Computed values

TaPdPt2 (Pmmn) / r2SCAN / product of λ and the phonons' mean square energy 67 meV² / logarithmic mean energy of the phonons that couple in r2SCAN 14.0 meV